Simulation summary

AlPSSe₃ (space group P1, triclinic); MACE-MPA-0+D3(BJ) (machine-learned potential); Voigt–Reuss–Hill shear modulus 14.18 GPa; Young's modulus (Voigt–Reuss–Hill average) 36.28 GPa; Poisson's ratio (Voigt–Reuss–Hill average) 0.279; longitudinal sound speed in the polycrystalline material 3.541 km s⁻¹; polycrystalline transverse sound velocity 1.960 km s⁻¹; Debye temperature from elastic constants 223.8 K
K₂LiScBr₆ (space group I4/m, tetragonal); r2SCAN+rVV10; median optical excitation energy 8.484 eV